crystal  symmetry  case  theory  result
Rh₄Cd₃Pb  #229  -  DFT (PBEsol)  volume per atom 16 Å³ per atom
Ta₅Sb₂As  #140  -  r2SCAN+rVV10  formation energy per atom -0.1 eV atom⁻¹
ZnGa₃  #221  -  DFT (PBEsol)  bulk modulus K 65 GPa
PbZrO₃  #161  gap: G0W0, wavelength: 589, thickness: 500  r2SCAN+rVV10 with independent particles and G0W0's gap, at 589 nm  refractive index at 589 nm (for photon energies below the direct gap) 2.34; birefringence at 589 nm (if below the direct band gap) 0.032
La₂SnS₅  #55  -  r2SCAN meta-GGA  calculated Eg 0.2 eV
ScSe₅  #63  -  r2SCAN+rVV10  volume per atom 26 Å³ per atom
NaW3O8  Pmma  -  r2SCAN meta-GGA  volume per atom 12 Å³ per atom
Ge₂B₂O₇  #12  -  r2SCAN meta-GGA  density ρ 4.97 g cm⁻³; E_compound − E_competing phases 147 meV per atom; cohesive energy per atom 5.64 eV atom⁻¹
Li₂MgGeO₄  #31  -  r2SCAN meta-GGA  volume per atom 11 Å³ per atom
ScTiRu₂ (111) surface  #225  -  DFT (PBEsol)  γ_surf 2.6 J/m²
MgAl₂SiAs₄  #26  -  r2SCAN meta-GGA  density ρ 3.64 g cm⁻³; E_compound − E_competing phases 9 meV per atom; cohesive energy per atom 3.65 eV atom⁻¹
ZnInNS  #160  temperature: 300, grain: 20  Boltzmann equation in r2SCAN+rVV10  average κL at 300 K (BTE, r2SCAN) 28.65 W m-1 K-1; r2SCAN BTE phonon thermal conductivity κph in the direction of poorest heat conduction at 300 K 17.53 W m-1 K-1; r2SCAN Boltzmann-transport lattice thermal conductivity anisotropy (highest/lowest direction) at 300 K 1.95; average phonon linewidth-to-frequency ratio at 300 K from the Boltzmann transport equation with r2SCAN 0.71 %; ratio of coherence conductivity κc to total lattice thermal conductivity κL at 300 K (BTE with the r2SCAN functional) 0.48 %; average lattice thermal conductivity at 300 K for a grain size of 20 nm (r2SCAN+rVV10) 5.28 W m-1 K-1
Ti₄SbN₄  #139  -  r2SCAN meta-GGA  width of the photon-energy range with indefinite permittivity 0.12 eV; chroma 8; CIELAB L* 83; color coordinate a* -2; CIE 1976 colour parameter b* 8; lowest plasma energy ħω_p over all polarisations 2.01 eV
Sc₂O₃ (120) surface  #33  -  r2SCAN meta-GGA  valence band maximum below the vacuum level 6.2 eV
Cu₂Mg₅Cd₃I₁₈  #150  -  r2SCAN+rVV10  density ρ 5.03 g cm⁻³; E_compound − E_competing phases 14 meV per atom; cohesive energy per atom 2.59 eV atom⁻¹
Al₂GeTe  #115  temperature: 300  Boltzmann equation in PET-MAD, on a structure that the potential relaxed and DFT didn't  relative coherence contribution to the lattice thermal conductivity at 300 K (BTE, machine-learned potential) 0.10 %; Γ_4ph/Γ_total of heat-carrying modes (300 K, BTE, ML potential) 9.9 %; Λ at κ_cum/κL = 0.5 (MLP-based phonon BTE, 300 K) 347.1 nm; phonon thermal conductivity along a at 300 K from the BTE with MLIP force constants 31.50 W m-1 K-1; lattice thermal conductivity κb at 300 K from BTE calculations with an ML potential 31.50 W m-1 K-1; phonon thermal conductivity along the c axis at 300 K from the BTE with an ML potential 30.64 W m-1 K-1